Calculated properties

crystal	space group	case	method	result	measured
rhombohedral ordered Hg0.4Zn0.6Se0.8Te0.2	#160	-	MACE-MPA-0 (machine-learned potential)	wavenumber of the lowest-lying optical phonon at the Brillouin zone centre (negative if imaginary) 18.07 1/cm	-
Ba2BiNbO6	R-3	-1% biaxial strain in the (0001) plane	r2SCAN+D3(BJ)-ATM	wavenumber of the lowest-lying optical phonon at the Brillouin zone centre (negative if imaginary) -42.76 1/cm; direction-averaged optical dielectric constant 5.455; zero-frequency electronic refractive index (directional average) 2.336; birefringence (ne − no) -0.011	-
fergusonite LaNbO4	C2/c	+2.4% biaxial strain in the (001) plane, other dimensions held	PBEsol	wavenumber of the lowest-lying optical phonon at the Brillouin zone centre (negative if imaginary) 87.52 1/cm; direction-averaged optical dielectric constant 4.763; zero-frequency electronic refractive index (directional average) 2.183	unstrained LaNbO4 (fergusonite, C2/c): refractive index = 2.094 (single crystal, middle principal value)
tetragonal ordered Sn0.125Ge0.875	#115	-	HSE06	wavenumber of the lowest-lying optical phonon at the Brillouin zone centre (negative if imaginary) 58.65 1/cm	-
orthorhombic ordered In0.5Ga0.5P0.5Sb0.5	#25	+3% axial strain along [100] at fixed cross-section	PBEsol	wavenumber of the lowest-lying optical phonon at the Brillouin zone centre (negative if imaginary) 32.95 1/cm	-
tetragonal GeSe2 (germanium diselenide)	#141	-	MACE-MPA-0 (machine-learned potential)	wavenumber of the lowest-lying optical phonon at the Brillouin zone centre (negative if imaginary) -41.25 1/cm	-
cubic Mo1 Nb2 V1	#225	-	PBEsol	wavenumber of the lowest-lying optical phonon at the Brillouin zone centre (negative if imaginary) 209.2 1/cm; λe-ph 0.666; electron mean free path λ (300 K) 4.745 nm	-
monoclinic ordered Ta1.5Nb0.5C	#6	-	PBEsol	wavenumber of the lowest-lying optical phonon at the Brillouin zone centre (negative if imaginary) 133.3 1/cm; λe-ph 0.182; electron mean free path λ (300 K) 15.89 nm	-
B19 MoRh	-	-	r²SCAN	wavenumber of the lowest-lying optical phonon at the Brillouin zone centre (negative if imaginary) 42.07 1/cm	-
orthorhombic Cd2 Hg1 S2 Te1	#44	+1.5% isotropic strain within the (010) plane	HSE06	wavenumber of the lowest-lying optical phonon at the Brillouin zone centre (negative if imaginary) 33.01 1/cm	-
Mg3ZrRh4	R-3m	-	PET-MAD-S 1.6 (machine-learned potential)	wavenumber of the lowest-lying optical phonon at the Brillouin zone centre (negative if imaginary) 116.3 1/cm	-
Mg7Zn	Fm-3m	-	SOGGA	wavenumber of the lowest-lying optical phonon at the Brillouin zone centre (negative if imaginary) 81.20 1/cm	-
W3TiSe4Te4	Pmm2	-	rVV10	wavenumber of the lowest-lying optical phonon at the Brillouin zone centre (negative if imaginary) 19.38 1/cm	-
orthorhombic Ca1 O8 Se1 Zr2	#65	cell parameters taken from CaZr2TeO8	HISS	wavenumber of the lowest-lying optical phonon at the Brillouin zone centre (negative if imaginary) 94.53 1/cm	-
tetragonal Al1 As2 B1	#115	+0.75% isotropic strain within the (001) plane	PET-MAD-S 1.6 (machine-learned potential)	wavenumber of the lowest-lying optical phonon at the Brillouin zone centre (negative if imaginary) 92.02 1/cm	-
rhombohedral ordered In0.25Al0.75As0.5Sb0.5	#160	+1.5% isotropic strain within the (0001) plane	PBEsol	wavenumber of the lowest-lying optical phonon at the Brillouin zone centre (negative if imaginary) 39.11 1/cm	-